{"formula": "pre-reaction complex for the gas-phase abstraction reaction ScCl3 + H → ScCl2 + HCl", "case": "multiplicity = 2", "xc": "PW6B95-D3(BJ)//ωB97X-D3(BJ)", "remark": "not checked against measurements", "enthalpy at 298 K relative to the separated reactants [kJ/mol]": -20.2}
{"formula": "α-quartz silicon(IV) oxide", "case": "iridium substitutional on silicon, M_tot = 1 μ_B at q = -2, M_tot = 2 μ_B at q = -3, metastable state at q = -2", "xc": "HISS", "remark": "a lower electronic state was found; the spin is unsure; an unsure charge correction; such values missed their lab check", "relaxation energy (charge -2, from the geometry of charge -3) [eV]": 1.42, "Huang Rhys factor (charge -2, from the geometry of charge -3)": 53, "effective phonon energy (charge -2, along the -2/-3 configuration coordinate) [meV]": 22, "relaxation energy (charge -3, from the geometry of charge -2) [eV]": 1.76, "Huang Rhys factor (charge -3, from the geometry of charge -2)": 57, "effective phonon energy (charge -3, along the -2/-3 configuration coordinate) [meV]": 26}